[ωB97M-V//r²SCAN+rVV10] a-Si3N4 slab terminated by NH2 (4.3 nm⁻²) and NH (4.3 nm⁻²), HfCl4 adsorbed on a full inhibitor layer of acetic acid (bound by AcOH + NH2* → C2H3O2* + NH3; 4.3 per nm²), surface cell area 1.16 nm² (remark: not checked against measurements; one patch of a glass that a learned potential made; the slab has a lower form): E_ads of the molecule (negative = bound) = -1.95 eV
[ωB97M-V//r²SCAN+rVV10] model SiOCH: methylated a-SiO2, 2.8 Si-CH3 nm⁻², 1.4 OH nm⁻², MoO2Cl2 adsorbed on a full inhibitor layer of acetic acid (bound by AcOH + OH* → C2H3O2* + H2O; 0.7 per nm²), surface cell area 1.45 nm² (remark: not checked against measurements; one patch of a glass that a learned potential made; the slab may have a lower form): E_ads of the molecule (negative = bound) = -0.60 eV
[optB88-vdW//r²SCAN+rVV10] bare W(110), H2 adsorbed on a full inhibitor layer of aniline (bound by aniline → C6H6N* + ½ H2; 2.0 per nm²), 1.48 nm² cell (remark: r2SCAN+rVV10 missed its lab check on layers' densities and losses; includes a rearrangement of the surface; the adsorbed molecule has a nearly broken bond): E_ads of the molecule (negative = bound) = -0.19 eV
[rev-vdW-DF2//r²SCAN+rVV10] a-HfO2 slab with 6.7 surface OH per nm², HfCl4 adsorbed on a full inhibitor layer of hexanethiol (bound by HexSH + OH* → C6H13S* + H2O; 4.2 per nm²), surface cell area 1.19 nm² (remark: not checked against measurements; includes a rearrangement of the surface; one patch of a glass that a learned potential made; the adsorbed precursor has a lower state, perhaps behind a barrier): E_ads of the molecule (negative = bound) = -0.39 eV
[r²SCAN+rVV10] bare Ru(0001), H2 adsorbed on a full inhibitor layer of trimethoxy(propyl)silane (bound by Si(nPr)(OMe)3 → SiC6H15O3* + ½ H2; 1.9 per nm²), 1.57 nm² cell (remark: this method missed its lab check on layers' densities and losses; the adsorbed molecule has a nearly broken bond; the reference surface relaxed to a lower form): E_ads of the molecule (negative = bound) = -0.39 eV